Computed values

At the r²SCAN level, ZrPdAu in I4mm (remark: metallic, and in good metals electrons carry most of the heat) shows a B/G ratio of 2.70, a longitudinal wave velocity of 4.51 km s⁻¹, a sound velocity v_T (shear mode) of 2.24 km s⁻¹, an average speed of sound of 2.52 km s⁻¹, a Debye temperature of 287 K and a theoretical minimum κ_L of 0.73 W/(m K).
At the r²SCAN level, ZrPt5Au2 in Fmmm shows a V_zz(Zr) of -3.63 ×10²¹ V/m², a (V_xx − V_yy)/V_zz at the Zr site of 0.86, a size of the Zr NMR quadrupolar coupling C_Q of 15.4 MHz and a frequency of the uppermost Zr NQR line of 4.18 MHz.
At the r²SCAN level, YPt4Zn2Al in R-3m shows an atomic volume of 16 Å³/atom.
According to r2SCAN+rVV10, Fr2Ag2ZrTe4 in C222, No. 21 has a number of electrons in occupied 4d states per Ag atom of 9.9, an occupied Ag 4d band centre relative to the VBM of -3.86 eV, a number of electrons in occupied 4d states per Zr atom of 3.0, an occupied Zr 4d band centre relative to the VBM of -1.96 eV, a number of electrons in occupied 5s states per Te atom of 1.8 and an occupied Te 5s band centre relative to the VBM of -10.56 eV.